Calculations on a surface O atom (bonded to Ga, and to C of the adsorbate; 0.1 Å above the adsorbate-free surface's top heavy atom) beside intact adsorbed hexafluorobutadiene on clean surface of InGaZnO4 in the amorphous phase (0.86 nm⁻² coverage) with r2SCAN+rVV10 (remark: one small patch, and a learned potential made the glass; a bond of the surface opens) yield a bond length O-Ga of 1.83 Å and a bond length O-C (to the adsorbate) of 1.32 Å.